Within DFT (r2SCAN), BiSbSiO5 in Cm is found to have an electron band mass of 0.42 m_0.
Ti2HfGeC4 in P3m1 was studied in BEEF-vdW, where its electron band mass equals 0.52 m_0.
MnGeF6 in P-1 was studied in DFT (PBEsol), where its electron band mass equals 0.61 m_0.
Within DFT (r2SCAN), ZnSrCaN2 in I4mm is found to have an electron band mass of 0.37 m_0.
Al2CO in I-42d was studied in hybrid DFT (HSE06), where its electron band mass equals 0.36 m_0.
Within BEEF-vdW, ordered SbSeBr0.5Cl0.5 in Cm is found to have an electron band mass of 0.34 m_0.
Ga2Se2S3 in C2/m was studied in DFT (LDA), where its electron band mass equals 0.20 m_0.
Al4GaInP2Sb4 in Cm was studied in DFT (LDA) (remark: doubtful), where its electron band mass equals 0.08 m_0.
ScPtP in F-43m was studied in LAK (remark: doubtful: the gap is so narrow that the bands may be inverted), where its electron band mass equals 0.04 m_0.
ZnCdMgO3 in P3m1 was studied in mBJ, where its electron band mass equals 0.40 m_0.
TiSi3C4 in R3m was studied in DFT (r2SCAN), where its electron band mass equals 0.84 m_0.
Within r2SCAN+D3(BJ), Rb2SrOsO6 in Fm-3m is found to have an electron band mass of 0.87 m_0.
Within LMBJ, ScAgSe2 in C2/m is found to have an electron band mass of 0.93 m_0.
Within HISS, AlLaSeS in Pm is found to have an electron band mass of 0.38 m_0.
Within DFT (r2SCAN), W4InScCu2O16 in C2 is found to have an electron band mass of 2.38 m_0.
Within DFT (r2SCAN), TaCs2OBrCl4 in I4mm is found to have an electron band mass of 1.91 m_0.
PbSr6O8 in Fm-3m was studied in mBJ, where its electron band mass equals 0.70 m_0.
InLiNa2Br2Cl4 in P1 was studied in DFT (r2SCAN), where its electron band mass equals 0.82 m_0.
Within r2SCAN+SOC, Al7P4As3 in R3 is found to have an electron band mass of 0.32 m_0.
Within mBEEF, Ca2SrP2 in P-3m1 is found to have an electron band mass of 0.81 m_0.
K2PbZrTe4 in P2/m was studied in LMBJ (remark: doubtful), where its electron band mass equals 0.63 m_0.
Ga3AlIn2N6 in P1 was studied in DFT (r2SCAN), where its electron band mass equals 0.15 m_0.
Within DFT (LDA), Sc2Se3 in R-3c (remark: doubtful) is found to have an electron band mass of 0.97 m_0.
AlInMgSe3S in P1 was studied in optB88-vdW, where its electron band mass equals 0.22 m_0.